Computed values

[DFT (PBE)] monoclinic ordered Ge0.5Si0.5O2 in No. 5, +1.6% biaxial strain in the (001) plane: CBM effective mass = 0.56 m₀
[LDA (VWN)] cubic O6Pb2SnTi in No. 225: CBM effective mass = 0.28 m₀
[PBEsol+D3] rhombohedral ordered Ge1.5Si1.5N4 in No. 146: CBM effective mass = 0.37 m₀
[DFT (PBE)] W2MoS6, sheet, +1.2% uniaxial strain along a shortest lattice vector: CBM effective mass = 0.37 m₀
[r2SCAN meta-GGA] monoclinic AgAsHgTe3 in No. 9: CBM effective mass = 0.35 m₀
[r2SCAN+D3(BJ)] trigonal ordered W0.25Mo0.75SSe in No. 156: CBM effective mass = 0.59 m₀
[DFT (PBEsol)] hexagonal K5NaSe3 in No. 189: CBM effective mass = 0.25 m₀
[vdW-DF-cx] 3C-CSi, -1% uniaxial strain along [001] (remark: doubtful: the result may have an error that comes from the set-up or the analysis): CBM effective mass = 0.30 m₀; vs observed: unstrained CSi (zincblende, F-43m): electron mass 0.31 m_e